PBEsol run on RuAl(110)-supported Al_3 cluster (bare support), without surface reaction (remark: the same calculation in r2SCAN+rVV10 missed its lab check) finished: E(heaped or upright) − E(flat-lying) = 1.86 eV